(10-10)-oriented β-Si3N4 with surface concentrations of 4.5 × 10¹⁴ NH2/cm² and 4.5 × 10¹⁴ NH/cm², Cl atom (bonded to Zr; accepting an H bond from N; one of 2 alike) of intact adsorbed ZrCl4, adsorbed at a surface density of 0.76 × 10¹⁴ per cm² / r²SCAN+rVV10 / d(Cl–Zr): 2.46 angstrom / H···acceptor distance of the hydrogen bond accepted from N: 2.39 angstrom / perpendicular height above the outermost heavy atom of the adsorbate-free substrate: 0.8 angstrom